## orthorhombic Fe<sub>2</sub>RuTe<sub>3</sub>Se<sub>3</sub> (001) surface in Pmn2<sub>1</sub>, treated as non-magnetic
r²SCAN+rVV10 results
remark: may be polar
surface energy γ: 1.26 J/m^2

## NHF6 in R3m, rhombohedral
HSE06 results
computed minimum direct band gap: 5.21 eV

## rhombohedral ZnBe<sub>3</sub>Se<sub>4</sub> in R3m
HSE06 results
computed band-gap energy: 3.07 eV

## monoclinic In<sub>4</sub>Te<sub>2</sub>S in P2/m
Boltzmann equation in r²SCAN+rVV10 results
wave-like tunneling fraction of the lattice thermal conductivity at room temperature from the Boltzmann transport equation with r2SCAN: 31.00 %
κ<sub>ph</sub> anisotropy ratio (max/min, 300 K, r2SCAN-BTE): 2.29
smallest eigenvalue of the κ<sub>L</sub> tensor at room temperature (r2SCAN-BTE): 0.25 W/m-K
mean phonon Γ/ω at room temperature (r2SCAN BTE): 5.20 %
isotropic average of the lattice thermal conductivity tensor at room temperature (Boltzmann transport, r2SCAN meta-GGA): 0.40 W/m-K

## half-Heusler ZrNiGe (311) surface in F-43m, treated as non-magnetic
r2SCAN results
remark: may be polar
surface energy γ: 2.33 J/m^2

## Ni2In3SnO8 in C2/m
r2SCAN results
computed band-gap energy: 0.00 eV

## orthorhombic Hf<sub>3</sub>Mn in Cmcm
r2SCAN results
volume: 20.3 Å³ per atom

## hexagonal CsAu<sub>3</sub> in P-62m
r2SCAN results
ratio of the second-largest to the largest principal plasma energy: 1
solar absorptance of a flat surface: 41 %
visible light transmittance of a film 10 nm thick: 67 %
−ε<sub>1</sub>/ε<sub>2</sub> at 633 nm: 0.98
power reflection coefficient at 633 nm: 50 %
reflectance contrast between polarisations at 633 nm: 58 points

## cubic AgPb<sub>2</sub>IO<sub>6</sub> (111) surface in Pa-3
r²SCAN+U results
remark: perhaps lowered by a distortion
surface energy γ: 0.50 J/m^2

## Bi2Po5 in R-3m, start: r²SCAN
G₀W₀@r²SCAN results
hot-electron lifetime at 2 eV (G0W0): 5.7 fs
inelastic mean free path of electrons at 2 eV from one-shot GW: 5.4 nm
inelastic lifetime τ of 2 eV holes in the G0W0 approximation: 6.2 fs
inelastic mean free path (IMFP) of 2 eV holes from G₀W₀: 6.6 nm
inelastic mean free path of electrons at 5 eV from one-shot GW: 3.4 nm

## hexagonal Mo<sub>3</sub>GeB<sub>4</sub> in P-6m2, spin-orbit: if heavy
r²SCAN with the coupling to phonons results
Sommerfeld constant from r2SCAN with any spin-orbit coupling correction included: 12.81 mJ/(mol K²)

## rhombohedral CaTiTaVCo<sub>2</sub>RuSb<sub>4</sub> in R3m
PBEsol results
crystal density: 7.97 g/cm3
energy relative to competing phases: 42 meV per atom

## tetragonal Ta<sub>2</sub>NbN<sub>4</sub> in I4/mmm
r²SCAN+rVV10 results
magnetization M: 0.00 Bohr magnetons per atom

## orthorhombic La<sub>2</sub>MgO<sub>4</sub> (131) surface in Cmce
r2SCAN results
surface energy γ: 1.14 J/m^2

## cubic PdGa<sub>2</sub> (111) surface in Fm-3m
r2SCAN results
work function Φ: 4.31 eV

## stannite-type Cu<sub>2</sub>ZnSiTe<sub>4</sub>
r²SCAN+rVV10 results
B<sub>0</sub>: 60 GPa

## monoclinic copper oxysulfate in C2/m
r2SCAN results
enthalpy of formation: -1.09 eV/atom
experiment: formation enthalpy = -223.8 kcal/mol (single crystal, 298 K)

## monoclinic Na<sub>2</sub>TaNbO<sub>4</sub> in Pm
HSE06 results
computed minimum direct band gap: 0.88 eV

## KNaNi2O4 in C2/m
Boltzmann equation in r²SCAN+U results
remark: without scattering by spins
r2SCAN+U Boltzmann-transport phonon thermal conductivity anisotropy factor (highest/lowest direction) at room temperature: 4.30
lattice thermal conductivity along the least conductive direction at room temperature (BTE, r2SCAN+U): 5.38 W/m-K
κ<sub>l</sub>,avg at room temperature from r²SCAN+U: 12.32 W/m-K

## rhombohedral MgHf<sub>3</sub>S<sub>6</sub> in R-3
r²SCAN+rVV10 results
magnetization M: 0.00 Bohr magnetons per atom

## monoclinic Mg<sub>2</sub>RhSi<sub>2</sub> in C2/m
r2SCAN results
crystal density: 4.14 g/cm3
energy relative to competing phases: 11 meV per atom
cohesive energy: 4.14 eV/atom
N(E<sub>F</sub>): 0.26 per eV per atom

## orthorhombic YSn in Cmcm
r2SCAN results
square root of the Fermi-surface average of v_F²: 5.11 10⁵ m/s
unscreened plasma frequency along a: 2.20 eV
ω<sub>p</sub>,b: 2.86 eV
plasma frequency for light polarized along c: 5.20 eV

## tetragonal Ti<sub>4</sub>NbC<sub>3</sub>N<sub>2</sub> in I4/mmm
r2SCAN results
enthalpy of formation: -1.31 eV/atom

## tetragonal NbNOF<sub>6</sub> (113) surface in P4<sub>2</sub>cm
r²SCAN+rVV10 results
surface energy γ: 0.21 J/m^2